Calculated properties

gas-phase cleavage of the parent ion HfO(OH)₂⁺ into the fragment ion Hf(OH)₂⁺ and atomic O
functional: ωB97M-V//ωB97X-D3(BJ)
remark: not checked against measurements
ΔE of dissociation at 0 K: 4.35 eV

surface-bound RuCl(CO)₃ on aluminum-terminated RuAl(100)
functional: rev-vdW-DF2
remark: some starts fell apart, so it may be short-lived
shortest adsorbate-to-substrate Ru–Al bond distance: 2.47 angstrom
shortest bond from adsorbate Ru to surface Ru: 3.12 angstrom
shortest adsorbate-to-substrate C–Ru bond distance: 2.10 angstrom
shortest adsorbate-to-substrate C–Al bond distance: 2.13 angstrom
shortest adsorbate-to-substrate O–Al bond distance: 2.05 angstrom
shortest adsorbate-to-substrate Cl–Al bond distance: 2.28 angstrom

substitutional C on the Si sublattice at the Σ5 (210)/[001] STGB in fluorite NiSi₂, Si substitutional site, 0.7 Å off the boundary plane, 1 solute/1.30 nm²
functional: DFT-r2SCAN
remark: not checked against measurements; the solute relaxes over 1 Å off that site
segregation energy relative to a substitutional site in bulk NiSi₂ (negative = favorable segregation): -1.60 eV

indium(III) phosphide (F-43m, no. 216), (111)[11-2] shear superimposed on a constant hydrostatic tensile stress of 2 GPa, other stress components relaxed, stress and strain relative to the hydrostatic state
functional: RPBE
shear component of the Cauchy stress at an imposed shear strain of 1.4%: 0.33 GPa
shear component of the Cauchy stress at an imposed shear strain of 3.5%: 0.81 GPa
shear component of the Cauchy stress at an imposed shear strain of 7%: 1.54 GPa
shear component of the Cauchy stress at an imposed shear strain of 10.5%: 2.17 GPa
shear component of the Cauchy stress at an imposed shear strain of 14%: 2.72 GPa
shear component of the Cauchy stress at an imposed shear strain of 17.5%: 3.19 GPa

clean TiN(100) surface, reaction GaMe3 → C3H8Ga* + H* (by C-H scission, with the H going to the surface's N; GaMe3 = trimethylgallium), 1.16 nm² of surface per supercell
functional: r²SCAN+rVV10
remark: not checked against measurements
reaction energy from the separated reactants to the adsorbed products: -0.26 eV

H-elimination step cyclo[CH₂CH₂CH₂CH₂CH₂CH₂CH₂CH]* → cyclo[CH₂CH₂CH₂CH₂CH₂CH₂CHCH]* + H* on an Ir(211) slab
functional: rev-vdW-DF2
r(C···H) of the scissile bond in the transition structure: 1.38 angstrom
magnitude of the imaginary vibrational wavenumber at the saddle point, slab kept rigid: 437 cm⁻¹
Bader charge on the adsorbate in the transition state (net): 0.09 e
ZPE correction to E_a,fwd: -0.08 eV

the gas-phase ion-pair formation e⁻ + SnBr3 → SnBr2⁺ + Br⁻ + e⁻
functional: PBE0-D3(BJ)//ωB97X-D3(BJ)
remark: not checked against measurements
thermochemical onset at 0 K: 7.66 eV

CH_ad → C_ad + H_ad on Co/Si-terminated CoSi₂(110)
functional: harmonic transition-state theory on optB88-vdW//rev-vdW-DF2
remark: the same calculation in rev-vdW-DF2 missed its lab check on barriers
log₁₀ of the forward rate constant k_f (s⁻¹) at 200 °C: -4.6
log₁₀ of the forward rate constant k_f (s⁻¹) at 300 °C: -1.4
log₁₀ of the forward rate constant k_f (s⁻¹) at 400 °C: 0.8
log10 of the reverse rate constant in s⁻¹ at 300 °C, per site at unit coverages: 5.8